Calculated properties

We ran HSE on a sheet of ScBiSeTe2 and found that its ionization potential (IP) is 5.66 eV.
When the (0001) surface plane of ilmenite NbLiO3 (14.2 Å film) is calculated with r2SCAN+rVV10, the ionization potential (IP) is 6.99 eV.
We ran GGA-PBEsol on a sheet of ordered InTe0.5Se0.5 (remark: doubtful) and found that its ionization potential (IP) is 5.63 eV.
We ran GGA-PBEsol on the (11-20) surface plane of ordered Sn0.25Ge0.75 (space group #160) (4.2 Å film, hydrogen-capped) and found that its ionization potential (IP) is 4.90 eV.
We ran GGA-PBE on a sheet of PtS2 (space group #164) (4 layers) and found that its ionization potential (IP) is 5.10 eV.
When a sheet of Mo3Te2Se4 is calculated with PBE0@PBE, the ionization potential (IP) is 5.56 eV.
We ran r²SCAN on the (11-20) surface plane of ordered SnSi1.5Ge1.5C (space group #160) (7.5 Å film) and found that its ionization potential (IP) is 4.54 eV.
When a sheet of gamma-GaSe (space group R3m) (3 layers) is calculated with PBE0@PBE, the ionization potential (IP) is 5.99 eV. Experiment gives GaSe (phase not stated) an ionisation energy of 5.4 eV.
When the (001) surface plane of pyrite-type RuS2 (11.2 Å film) is calculated with GGA-PBEsol, the ionization potential (IP) is 5.08 eV.
We ran r2SCAN+D4 on the (11-20) surface plane of Ga2NAs (space group #156) (7.1 Å film) and found that its ionization potential (IP) is 5.18 eV.
When the (11-20) surface of In3AlP4 (space group P3m1) (8.1 Å film) is calculated with GGA-PBEsol, the ionization potential (IP) is 5.51 eV.
When the (11-20) surface of PbSnTe3 (space group R3m) (6.5 Å film) is calculated with optB88-vdW, the ionization potential (IP) is 4.97 eV.
When the (11-20) surface plane of CuPt-ordered Ga0.5Al0.5As (6.0 Å film) is calculated with GGA-PBEsol, the ionization potential (IP) is 5.21 eV.
We ran PBE0@PBE on the (100) surface plane of K2S3 (space group #36) (3.6 Å film) and found that its ionization potential (IP) is 5.87 eV.
We ran HSE06@PBE on the (100) surface of Pb5S4Se (space group C2/m) (18.5 Å film) (remark: doubtful: the step to a band edge, which was taken from another method's bands, may not hold here) and found that its ionization potential (IP) is 4.92 eV.
When the (100) surface of Mg3SSeTe (space group Imm2) (6.4 Å film) is calculated with HSE, the ionization potential (IP) is 5.99 eV.